YAu2In [I4/mmm] | HISS | average DOS within approximately ±0.4 eV of the Fermi level: 0.327 states/eV per atom | maximum zone-centre phonon frequency ω_max of the modelled cell: 170.3 1/cm
LiTaIrAl [F-43m], at 12 GPa | PBEsol+D3(BJ)-ATM | V/N: 13.2 A^3/atom
CaPd2PAs [I4mm] | r²SCAN-L | average DOS within approximately ±0.2 eV of the Fermi level: 0.402 states/eV per atom
CuF3 [C2/m], biaxially strained by -2.4% in the (001) plane | revM06 | net magnetic moment μ: 0.50 μB/atom
BaV2P2 [I4/mmm] | r²SCAN+SOC | average DOS within approximately ±0.2 eV of the Fermi level: 0.622 states/eV per atom
Si2GeC [P-4m2] | AM05 | average DOS within approximately ±0.4 eV of the Fermi level: 0.212 states/eV per atom
Ga7N3Sb3As [P1] | DFT (LDA) (remark: doubtful: it includes the strain energy of another functional's geometry) | formation enthalpy: -0.22 eV per atom
V7Mo [I4/mmm] | DFT-HSE06 | V/N: 13.3 A^3/atom
Re3Sn [Pm-3n] | DFT (LDA) | V/N: 15.7 A^3/atom
BaGaSi [P-6m2], using the BaCuSi cell parameters | DFT-r2SCAN | phonon-limited in-plane resistivity ρ_ab at 300 K: 56.80 micro-ohm cm | e-ph resistivity at 300 K (I ∥ c): 258.3 micro-ohm cm | λ_ep: 0.855 | mean free path l_e of conduction electrons at 300 K: 2.952 nm
BiGaO2S [P4mm] | DFT (LDA) | hole effective mass (harmonic mean over directions): 0.741 m0 | G_Hill: 45.52 GPa | isotropic Young's modulus in the Voigt–Reuss–Hill (VRH) scheme: 120.3 GPa | elastic stiffness c11: 192.3 GPa | elastic stiffness c12: 127.4 GPa
HfSiO4 [I41/amd], +1.5% axial strain in the [001] direction | SCAN+rVV10 | energy relative to the unstrained structure: 2.788 meV per atom | axial stress under uniaxial loading (tensile positive): 5.788 GPa
LiYS2 [I41/amd], -0.8% biaxial strain in the (001) plane | SevenNet-l3i5 (machine-learned potential) | energy relative to the unstrained structure: 1.376 meV per atom | mean in-plane stress (negative in compression): -1.349 GPa
Hf3NbN4 [I4/mmm] | optB88-vdW | theoretical electronic band gap: 0.00 eV
V3NbN4 [I4/mmm] | DFT-HSE06 | formation enthalpy: -1.00 eV per atom
TaAu [P4/mmm] | MS0 | average DOS within approximately ±0.2 eV of the Fermi level: 0.618 states/eV per atom | average Fermi velocity: 6.695 10⁵ m/s
LaTi2Zn [P4mm] | DFT-HSE06 | theoretical electronic band gap: 0.00 eV
ZrMn2B4 [Imm2] | WC | net magnetic moment μ: 0.51 μB/atom
LaMnSbO6 [P312] | r²SCAN+rVV10 | V/N: 13.1 A^3/atom
Rh3PdPt2O6 [C2/m] | DFT-r2SCAN | V/N: 11.9 A^3/atom
Ti3MoN2 [Imma] | DFT-r2SCAN | V/N: 12.2 A^3/atom
RuAu5 [Cmmm] | DFT (LDA) (remark: doubtful: it includes the strain energy of another functional's geometry) | formation enthalpy: 0.31 eV per atom
ScAlO3 [P21/m], +3% biaxial strain in (100), no Poisson relaxation | DFT-PBEsol (remark: doubtful: two programs disagree under PBEsol) | energy relative to the unstrained structure: 22.66 meV per atom
NiCu4 [I4/m], biaxially strained by +2.4% in the (001) plane | DFT-HSE06 | min. optical phonon freq. at Γ (imag. as negative): 148.2 1/cm
LaPdGeC [P4/nmm] | MACE-MPA-0 (machine-learned potential) | formation enthalpy: -0.44 eV per atom
PbSc2RuO6 [R3], biaxially strained by +2% in the (0001) plane | DFT-r2SCAN | maximum atom-resolved spin moment: 1.293 μ_B | energy relative to the unstrained structure: 8.067 meV per atom | mean in-plane stress (negative in compression): 5.105 GPa
Si4GeSn3 [R3] | LAK (remark: doubtful: it includes the strain energy of another functional's geometry) | formation enthalpy: 0.45 eV per atom
ScLiS2 [P3m1] | SOGGA (remark: doubtful: it includes the strain energy of another functional's geometry) | formation enthalpy: -1.73 eV per atom
RbCuS [P63/mmc] | vdW-DF2 | elastic stiffness c33: 53.23 GPa | elastic stiffness c44: 16.31 GPa | ν_VRH: 0.242 | longitudinal acoustic velocity (polycrystalline average): 4.034 km/s | transverse wave speed c_T in a polycrystalline solid: 2.353 km/s | elastic Debye temperature θ_D: 263.2 K
Cu2GeS2Se [Imm2] | DFT-PBEsol | average DOS within approximately ±0.2 eV of the Fermi level: 0.064 states/eV per atom | G_Hill: 33.52 GPa | isotropic Young's modulus in the Voigt–Reuss–Hill (VRH) scheme: 88.38 GPa | ν_VRH: 0.318 | longitudinal acoustic velocity (polycrystalline average): 5.011 km/s | transverse wave speed c_T in a polycrystalline solid: 2.587 km/s
MgZnSSe [Pmm2] | DFT-PBEsol | min. optical phonon freq. at Γ (imag. as negative): 77.03 1/cm | mean κ_lat (T = 300 K): 13.58 W/mK | orientation-averaged phonon thermal conductivity at 300 K for isotopically pure material: 14.30 W/mK
MgVAsO2F8 [Cm] | HSE06+D3(BJ) | incompressibility: 27 GPa